Computed values

r2SCAN meta-GGA predicts that tetragonal LaNaNb2O7 (I-4m2) has an average volume of sodium atoms by Bader partitioning of 9.8 Å^3, an average volume of lanthanum atoms by Bader partitioning of 17.3 Å^3, an average volume of niobium atoms by Bader partitioning of 9.3 Å^3 and an average volume of oxygen atoms by Bader partitioning of 15.8 Å^3. r2SCAN meta-GGA predicts that tetragonal CuGa2PtY (P4/nmm) has an average volume of yttrium atoms by Bader partitioning of 15.7 Å^3, an average volume of platinum atoms by Bader partitioning of 25.9 Å^3, an average volume of copper atoms by Bader partitioning of 16.3 Å^3 and an average volume of gallium atoms by Bader partitioning of 15.5 Å^3. r2SCAN meta-GGA predicts that orthorhombic AgY (Pnma) has an average volume of yttrium atoms by Bader partitioning of 18.1 Å^3 and an average volume of silver atoms by Bader partitioning of 31.3 Å^3. r2SCAN meta-GGA gives monoclinic LaO12P4Rb (P2_1) an average volume of rubidium atoms by Bader partitioning of 26.3 Å^3, an average volume of lanthanum atoms by Bader partitioning of 18.1 Å^3, an average volume of phosphorus atoms by Bader partitioning of 2.9 Å^3 and an average volume of oxygen atoms by Bader partitioning of 16.8 Å^3. r2SCAN+U predicts that triclinic B4CuLi6O10 (P1) has an average volume of lithium atoms by Bader partitioning of 3.1 Å^3, an average volume of copper atoms by Bader partitioning of 10.2 Å^3, an average volume of boron atoms by Bader partitioning of 1.5 Å^3 and an average volume of oxygen atoms by Bader partitioning of 15.9 Å^3. r2SCAN meta-GGA predicts that hexagonal Ca3Rh (P6_3/m) has an average volume of calcium atoms by Bader partitioning of 21.1 Å^3 and an average volume of rhodium atoms by Bader partitioning of 56.9 Å^3. r2SCAN meta-GGA gives LiBaScSe3 (Cmcm) an average volume of lithium atoms by Bader partitioning of 3.3 Å^3, an average volume of barium atoms by Bader partitioning of 26.9 Å^3, an average volume of scandium atoms by Bader partitioning of 11.1 Å^3 and an average volume of selenium atoms by Bader partitioning of 35.5 Å^3. r2SCAN meta-GGA predicts that trigonal B2GeLa3Rh9 (P-3m1) has an average volume of lanthanum atoms by Bader partitioning of 19.2 Å^3, an average volume of rhodium atoms by Bader partitioning of 18.4 Å^3, an average volume of germanium atoms by Bader partitioning of 13.5 Å^3 and an average volume of boron atoms by Bader partitioning of 6.5 Å^3. r2SCAN meta-GGA predicts that orthorhombic CuRh2Zn3 (Cmmm) has an average volume of rhodium atoms by Bader partitioning of 16.5 Å^3, an average volume of copper atoms by Bader partitioning of 12.4 Å^3 and an average volume of zinc atoms by Bader partitioning of 11.0 Å^3. r2SCAN meta-GGA predicts that pyrochlore Ca2Nb2O7 has an average volume of calcium atoms by Bader partitioning of 12.2 Å^3, an average volume of niobium atoms by Bader partitioning of 8.7 Å^3 and an average volume of oxygen atoms by Bader partitioning of 14.3 Å^3. r2SCAN meta-GGA predicts that Mg12Zn2In5 (C2/m) has an average volume of magnesium atoms by Bader partitioning of 9.9 Å^3, an average volume of zinc atoms by Bader partitioning of 40.9 Å^3 and an average volume of indium atoms by Bader partitioning of 44.5 Å^3. r2SCAN+rVV10 gives trigonal Ca(SCN)2·4H2O (P3_221) an average volume of calcium atoms by Bader partitioning of 11.9 Å^3, an average volume of carbon atoms by Bader partitioning of 10.5 Å^3, an average volume of oxygen atoms by Bader partitioning of 17.1 Å^3, an average volume of nitrogen atoms by Bader partitioning of 19.8 Å^3, an average volume of hydrogen atoms by Bader partitioning of 2.3 Å^3 and an average volume of sulfur atoms by Bader partitioning of 29.1 Å^3.